According to rev-vdW-DF2, Ti(CH3CH(CH3)O)4(NH3) adsorbed on N/Ti-terminated TiN(100) has a r(Ti–N) within the adsorbate of 2.31 Å.